Calculated properties

- Ti2NbB4 (Immm), tantalum incorporated on the niobium sublattice (Ta_Nb), 1 in 5: MS-PBEl density of states within about 0.4 eV of the Fermi level 0.290 states/eV per atom
- ScZrTe (P4/nmm), (001) face, 7.9 Å film: r²SCAN calculated band gap 0.0 eV
- Fe4PtPd3 (Pmma), neutral Pd-on-Pt antisite, 32-atom cell, from the pure elements: PBEsol defect formation energy 0.4 eV
- TiAl6 (C2/m), neutral Al vacancy (next to 12 Al), 56-atom cell, Ti-rich: HSE06 (remark: doubtful: it includes the strain energy of another functional's geometry) defect formation energy 0.6 eV